At the rev-vdW-DF2 level, Al(N(CH3)2)3 adsorbed on Al-terminated θ-CuAl2(001) precovered with 3.3 (Cp) per nm² (1.83 nm² cell) shows a longest Al-N bond length within the adsorbate of 1.82 Å and a longest C-N bond length within the adsorbate of 1.45 Å.